DFT results

Within GGA-PBE, TaBaSe2 (space group P-6m2) (remark: doubtful: it includes the strain energy of another functional's geometry) is found to have a formation enthalpy of -0.65 eV atom⁻¹. CaCrSiO5 (space group C2/c) was studied in PBE+U, where its formation enthalpy equals -2.92 eV atom⁻¹.